Calculated properties

Sr3Ti2NbO9 (P-3m1) by r²SCAN+U -> nearest-neighbour Ti–O distance 1.95 Å, nearest-neighbour Nb–O distance 1.99 Å, nearest-neighbour Sr–O distance 2.77 Å
La2Ga3Si (P-6m2, No. 187) by r2SCAN -> Re εr at 633 nm wavelength 4.0, imaginary part of the dielectric constant at a wavelength of 633 nm 19
La2Pd6GaSi (Pmmn, No. 59) by r2SCAN -> ρλ along the worst axis 24.5 ×10⁻¹⁶ Ω m²
C14H15N3O4 (P-1) by r²SCAN + spin-orbit coupling -> SOC-induced valence-band spin splitting 0.00 meV, spin-splitting parameter α of the valence band 0.00 eV Å, conduction-electron spin splitting 0.00 meV, spin-splitting coefficient α for conduction electrons 0.00 eV Å
Ir2ZrAl (I4/mmm, No. 139) by r2SCAN -> nearest-neighbour Ir–Al distance 2.75 Å, nearest-neighbour Ir–Zr distance 2.75 Å
VPt2Zn (P4/mmm, No. 123) by r2SCAN -> abs(m_spin) on V (SOC) 1.52 Bohr magnetons
ZnMo2O4 (Fd-3m) by r²SCAN+U -> hydrostatic pressure coefficient of the energy gap 21.3 meV/GPa, calculated volumetric deformation potential of the energy gap -3.60 eV, calculated slope of the minimum direct gap vs. ln(V/V0) -3.52 eV, relative change in magnetic moment per unit volumetric strain, (dM/M)/(dV/V) 0.39, K 169 GPa
VCoB3 (Cmcm, No. 63) by r2SCAN -> incompressibility 307 GPa